zinc-blende ZnTe, interstitial Cr atom (Cr_i)
functional: r2SCAN+rVV10
remark: the guest may have taken a host atom's site
QTAIM charge of the Cr atom with the defect in the -1 charge state: 0.70 e